gaseous SiH(OH)2, name: hydridodihydroxosilicon by binary-encounter-Bethe (BEB) theory on G0W0 levels//ωB97X-D3(BJ) (remark: not checked against measurements) -> total ionisation cross section σ_ion for 10 eV electrons 0.186 Å², total ionisation cross section σ_ion for 12 eV electrons 0.405 Å², total ionisation cross section σ_ion for 15 eV electrons 1.03 Å², total ionisation cross section σ_ion for 20 eV electrons 2.55 Å², total ionisation cross section σ_ion for 30 eV electrons 4.85 Å², total ionisation cross section σ_ion for 50 eV electrons 6.86 Å²
gaseous Ir(O2CH)3, name: tris(formato)iridium by binary-encounter-Bethe (BEB) theory on G0W0 levels//ωB97X-D3(BJ) (remark: not checked against measurements) -> total ionisation cross section σ_ion for 10 eV electrons 0.195 Å², total ionisation cross section σ_ion for 12 eV electrons 0.815 Å², total ionisation cross section σ_ion for 15 eV electrons 2.71 Å², total ionisation cross section σ_ion for 20 eV electrons 6.65 Å², total ionisation cross section σ_ion for 30 eV electrons 13.2 Å², total ionisation cross section σ_ion for 50 eV electrons 19.3 Å²